Simulation summary

formula & system & functional & remark & mean Cl-Sn ICOHP for added Cl bonded to 1 Sn [eV] & avg. Cl-Sn bond order from ICOBI, added Cl on 1 Sn \\
\hline
hydroxylated rutile SnO2(110), with 4.7 terminal OH and 4.7 bridging OH per nm², after replacing 7.0 OH per nm² by Cl & 1.29 nm² slab cell & r²SCAN+rVV10 & from a provisional projection; sensitive to the slab's thickness & -5.45 & 0.73 \\